With r2SCAN, we obtain for an O atom (neighbours Ga at 1.96 Å (which has 5 O), In at 2.11 Å (6 O), In at 2.11 Å (6 O); 3.52 Å from the defect) at an O vacancy holding one H (charge -1; as H on metal; the missing O was bonded to 2 In and 1 Ga; nearest metals Ga at 1.5 Å, In at 2.0 Å, In at 2.4 Å, Ga at 3.0 Å and Ga at 3.4 Å) in amorphous In-Ga mixed oxide with a molar In-to-Ga ratio of 1:2 (remark: not checked against measurements; a learned potential made the glass; metals trap two of the electrons, and in HSE06 such forms are almost never as stable as charge +1; without the cell's charged background, about 0.2 eV higher per unit of positive charge; with the core hole its sign may differ) a ΔEB(O 1s, initial state) with respect to the pristine-film O average of -0.94 eV and an O 1s binding energy shift in the initial-state approximation, relative to the same atom without the defect of -0.56 eV. Calculations on vanadium at a substitutional site in diamond cubic Si (charge -1, spin 1, about Td symmetry, nucleus: V with 4 Si at 2.44 to 2.45 Å, part of the defect and with the most spin) with r2SCAN on HSE06 geometries (remark: transition-metal guests' couplings missed their lab check; the orbital term is left out, and may be large) yield an A_iso(⁵¹V) of 52.0 MHz and an A_dip(⁵¹V) (A∥ = A_iso + 2A_dip) of 0.00 MHz. With ωB97M-V//ωB97X-D3(BJ), we obtain for the gas-phase electron-impact dissociative ionization e + SnH3F → SnH2F⁺ + H + 2e (remark: not checked against measurements) a thermochemical threshold at 0 K of 11.21 eV. Calculations on the ionizing electron–Fe(NO) collision yielding NO⁺ + Fe + 2e in the gas phase with PBE0-D3(BJ)//ωB97X-D3(BJ) (remark: not checked against measurements; a ground state's spin is unsure) yield a thermochemical threshold at 0 K of 10.93 eV. With DD-RSH-CAM, we obtain for interstitial Cl in MgO in Fm-3m (remark: a lower state may be missing; the guest may have taken a host atom's site; a further charge may be stable; this method missed its lab check) an upper limit of the stable charge-state range of 1 e. With HSE06, we obtain for Cu on Hf's site in monoclinic HfO2 in P21/c (charge +1, spin 1, about C1 symmetry, nucleus: O with 3 Hf at 2.07 to 2.17 Å and 1 O at 2.30 Å, 4.97 Å from the atom with the most spin) (remark: a lower, rearranged state exists; the ground state is unsure) a ¹⁷O Fermi contact term of -21.9 MHz, a ¹⁷O anisotropic hfi parameter (A∥ − a)/2 of -19.3 MHz, an oxygen-17 quadrupole coupling constant (QCC) of -3.07 MHz, an asymmetry parameter of the electric-field-gradient (EFG) tensor of 0.36, a spin-up minus spin-down electron count in the atom's Voronoi cell of 0.227 electrons and a Ns↑ − Ns↓ in the atom's PAW sphere of 0.007 electrons. With HSE06, we obtain for an oxygen–lanthanum divacancy in rhombohedral perovskite LaAlO3 (most stable geometry for each charge state) (remark: rough, as the host's stress is far from linear; it may have changed its form; not checked against measurements) a formation energy at +1% strain under [100] uniaxial stress relative to the unstrained crystal, charge state -1, energetically most favourable orientation, Fermi level at the valence band maximum of -23 meV. Calculations on the complex formed by N incorporated on the O sublattice and N incorporated on the O sublattice in monoclinic Ga2O3 (+1 charge state, total spin 1/2, 3-fold coordinated O site (mean O–Ga distance 1.87 Å) and 3-fold coordinated O site (mean O–Ga distance 1.87 Å), approximate point group C_2h) with HSE06 (remark: this charge is never the stable one) yield a total spin-up minus spin-down population of the Ga atoms of 0.09 electrons, a total spin-up minus spin-down population of the N atoms of 0.77 electrons and a total spin-up minus spin-down population of the O atoms of 0.14 electrons. Calculations on a Zn atom (bonded to 4 O at 1.88 to 2.01 Å) in amorphous In-Ga-Zn oxide (In:Ga:Zn = 2:1:1) (defect-free, quenched sample 4) with r2SCAN (remark: such values missed their lab check; a learned potential made the glass) yield a nuclear quadrupole coupling constant C_Q of ⁶⁷Zn of -24.2 MHz and an EFG tensor asymmetry of 0.54. With PBEsol ΔSCF on r2SCAN+rVV10 geometries, we obtain for a C atom (in C5H7O2; bonded to 3 H and C; one of 2 alike) of reacted acetylacetone (enol) (split into C5H7O2 (on Zr) and H (on O)) on bare (-111) surface of monoclinic ZrO2 (0.75 nm⁻² coverage) (remark: not checked against measurements; other products may be lower) a C 1s binding energy shift relative to C bonded to 3 H and C in gas-phase Hacac (1.50 Å from its heavy neighbor) of -0.78 eV. With unimolecular rate theory on r2SCAN-D4//PBE0-D3(BJ), we obtain for gaseous CH2CHCHCH2 (10 Pa in 100 Pa N2) (remark: the same calculation in ωB97M-V missed its lab check on main-group rates; faster routes may be missing) a lg(k_upper / s⁻¹) at 100 °C, one-step unimolecular decomposition, sum over channels of -37.1, a lg(k_upper / s⁻¹) at 200 °C, one-step unimolecular decomposition, sum over channels of -25.5, a lg(k_upper / s⁻¹) at 300 °C, one-step unimolecular decomposition, sum over channels of -18.0, a lg(k_upper / s⁻¹) at 400 °C, one-step unimolecular decomposition, sum over channels of -12.7 and a lower bound on the temperature at which the total one-step unimolecular decomposition rate reaches 0.01 s⁻¹ of 765 °C. With rev-vdW-DF2//r2SCAN+rVV10, we obtain for the ligand transfer F* + SiHCl(CH3)2 → H* + SiFCl(CH3)2, which hands H to a top Al atom (originally bonded to 2 O and 2 F) on amorphous Al2O3 with 7.2×10¹⁴ F atoms/cm² (surface unit cell of 1.11 nm²) (remark: r2SCAN+rVV10 missed its lab check on barriers; one patch of a glass that a learned potential made; the barrier may be largely the molecule's release from another site; the surface is metastable, as it has a lower form) an intrinsic barrier from the adsorbed state of 1.16 eV, a transition-state energy vs. reactants at infinite separation of 0.38 eV, a barrier for the reverse step, starting from the adsorbed products of 0.57 eV and an overall energy barrier, desorption included (largest energy rise from any state to any later state) of 1.16 eV. Calculations on an anatase-based superlattice with TiO2 and GeO2 layers parallel to the (001) plane (2/2 cation-layer stacking, stress-free) with LDA (remark: not checked against measurements) yield an energy relative to 0.5 anatase TiO2 + 0.5 rutile GeO2 of 161.6 meV per formula unit. Calculations on gas-phase fragmentation of the AgCl(PH3)⁻ anion to AgCl⁻ and neutral PH3 with ωB97M-V//ωB97X-D3(BJ) (remark: not checked against measurements) yield an energy of dissociation at 0 K of 0.12 eV. Calculations on the reaction PH3(g) + H* → PH2* + H2(g) (exchange with a surface group; the two bonds swap partners) at a surface Ge atom on H-covered Ge(001)-2×1 (surface cell area 2.56 nm²) with ωB97M-V//r2SCAN+rVV10 with a CCSD(T) cluster correction (remark: not checked against measurements) yield an E_ads before reaction (negative = bound) of -0.30 eV, a reaction energy ΔE, separated reactants → separated products of -0.29 eV, an energy of reaction from isolated reactants to adsorbed products, before any product desorbs of -0.33 eV and an energy needed to release the adsorbed product into the gas phase of 0.04 eV. With r2SCAN-D4/SMD//B3LYP-D4, we obtain for the aqueous oxidation of the Si-H bond of Si(OH)3-H by HO2⁻ (3 further explicit waters, etchant at 1 mol/L, multistep oxidation) (remark: this method missed its lab check) a ΔG of the reactant complex vs. separated reactants (25 °C) of -17.7 kJ mol⁻¹, a G(TS1) − G(separated reactants) for Si–O formation at 25 °C of 11.7 kJ mol⁻¹, a ΔG(separated reactants → intermediate adduct) at 25 °C of 0.3 kJ mol⁻¹, a Gibbs free energy of TS2 (H–O formation, Si–H and O–O cleavage, H transfer) relative to the separated reactants at 25 °C of 5.5 kJ mol⁻¹ and a G_rel of the product complex (25 °C, reference: infinitely separated reactants) of -454.3 kJ mol⁻¹. Calculations on the ligand transfer F* + TiCl4 → Cl* + TiFCl3, which hands Cl to a top Ga atom (originally bonded to 5 F) on (01-12) GaF3 at the fivefold site (surface unit cell of 2.01 nm²) with r2SCAN+rVV10 (remark: the ligand ends on another atom) yield a ZPE correction to the reaction energy (separated reactants → separated products) of 0.00 eV. Calculations on the reaction Ta((CH3)3CN)(N(CH3)2)3(g) + 2 SiH2I2(g) → TaSi2(s) + CH3C(CH2)CH3(g) + 2 CH3NCH2(g) + 2 HCN(g) + 7/2 H2(g) + 4 HI(g) with optB88-vdW//rev-vdW-DF2 (remark: this method missed its lab check, putting depositions too far uphill) yield a reaction energy (electronic) of 9.54 eV, a Gibbs free energy change at 200 °C for gaseous reactants and products each at 1 bar of 2.04 eV, a Gibbs free energy change at 300 °C for gaseous reactants and products each at 1 bar of 0.74 eV and a Gibbs free energy change at 400 °C for gaseous reactants and products each at 1 bar of -0.57 eV. With r2SCAN+rVV10, we obtain for monoclinic P21/c ZrO2 with 6.25% La substitution on the cation sublattice and, on the O sublattice, 1.56% charge-compensating plus 3.12% uncompensated vacancies (zero stress, one Zr30La2O61 special quasirandom structure (SQS)) a monoclinic angle β of 98.2 degrees and a cell volume divided by the number of cation sites of 35.34 Å^3. With RPBE ΔSCF on r2SCAN+rVV10 geometries, we obtain for a C atom (in C8H13Pt; bonded to H and 2 C, and to Ir of the surface; one of 2 alike) of the adsorbed product of the step Pt(MeCp)Me3 → Pt(MeCp)Me2* + Me* on clean Ir(111) (0.98 nm⁻² coverage) (remark: not checked against measurements; the product may have lower forms) a core-level C 1s binding-energy shift (relative to C bonded to H, 2 C and Pt in gaseous Pt(MeCp)Me3, 1.43, 1.43 and 2.33 Å from its heavy neighbours, after adding the adsorbate-free surface's work function) of -0.85 eV. With ωB97M-V//r2SCAN+rVV10, we obtain for acetylacetone (enol) adsorbed on hydroxylated wurtzite ZnO(0001), with 5.6 bridging OH per nm² (undissociated, 0.92 molecules/nm²) (remark: not checked against measurements; the slab has an unscreened polarization field; at best metastable, as a reacted form is lower in r2SCAN+rVV10; a bond of the surface opens) a binding energy to the surface (negative if bound) of -1.46 eV. Calculations on the gas-phase reaction TiCl4 + N2H4 → Ti(NH2NH)Cl3 + HCl with transition-state theory with Eckart tunneling on PW6B95-D3(BJ)//ωB97X-D3(BJ) (remark: the same calculation in ωB97M-V missed its lab check on rates) yield a log₁₀ of the second-order rate constant (cm³ molecule⁻¹ s⁻¹) in the infinite-pressure limit at 100 °C of -16.4, a log₁₀ of the second-order rate constant (cm³ molecule⁻¹ s⁻¹) in the infinite-pressure limit at 200 °C of -15.9, a log₁₀ of the second-order rate constant (cm³ molecule⁻¹ s⁻¹) in the infinite-pressure limit at 300 °C of -15.6 and a log₁₀ of the second-order rate constant (cm³ molecule⁻¹ s⁻¹) in the infinite-pressure limit at 400 °C of -15.3. Calculations on a Ga atom (in C4H10Ga; bonded to 2 C, and to Co and Si of the surface) of reacted GaEt3 (split into C4H10Ga (on Co and Si) and C2H5 (on Si)) on pristine CoSi2(111) terminated by a complete Si–Co–Si triple layer (0.91 nm⁻² coverage) with r2SCAN ΔSCF on r2SCAN+rVV10 geometries (remark: not checked against measurements; other products may be lower) yield a core-level Ga 2p3/2 binding-energy shift (relative to Ga bonded to 3 C in gaseous GaEt3, after adding the adsorbate-free surface's work function) of -1.64 eV, an initial-state part of the Ga 2p3/2 shift (relative to Ga bonded to 3 C in gaseous GaEt3, after adding the adsorbate-free surface's work function) of 1.09 eV and a final-state (screening) part of the Ga 2p3/2 shift (relative to Ga bonded to 3 C in gaseous GaEt3, after adding the adsorbate-free surface's work function) of -2.73 eV. With r2SCAN+rVV10, we obtain for H2 adsorbed on amorphous SiO2 with 4.1 OH per nm², carrying the product of O-H* + RuCpEt(CO)2 → O-Ru(C5H5)(CO)2* + C2H6 (1.45 nm² cell) (remark: one patch of a glass that a learned potential made; the precursor's own reaction is doubtful; the slab has a lower form) a nearest molecule-to-surface H-H distance of 2.19 angstrom and a Bader charge of the adsorbate of 0.01 e.